[r2SCAN+U shifted to the HSE06 gap] Co3O2(BO3) ludwigite: zero-frequency electronic refractive index = 2.17, optical dielectric constant = 4.69, refractive index n (λ = 589 nm) = 2.27, birefringence in the long-wavelength limit = 0.104, double refraction for 589 nm light = 0.153, Abbe number V_d = 13
[r2SCAN+rVV10 shifted to the HSE06 gap] CaMgBr4 (calcium magnesium bromide) (space group P2/m): zero-frequency electronic refractive index = 1.81, optical dielectric constant = 3.27, refractive index n (λ = 589 nm) = 1.84, birefringence in the long-wavelength limit = 0.032, double refraction for 589 nm light = 0.035, Abbe number V_d = 35